Calculated properties

Crystal, Functional, Result
cubic Ir(110)/orthorhombic GdAlO3(001) interface, r²SCAN+rVV10, minimum distance across the interface d_min 1.99 angstrom; interfacial dipole 0.13 eV
hexagonal Nb3Te4(10-10)/tetragonal Si3Ge(110) [diamond structure (100)] interface, r²SCAN+rVV10, minimum distance across the interface d_min 2.53 angstrom; interfacial dipole -1.18 eV
orthorhombic LaAsTe(001)/cubic Si(100) interface, r²SCAN+rVV10, minimum distance across the interface d_min 2.57 angstrom; interfacial dipole -0.93 eV
α-Tl(0001)/hexagonal Pt2Si3(0001) interface, r²SCAN+rVV10, minimum distance across the interface d_min 2.79 angstrom; contact potential difference (CPD) -0.70 eV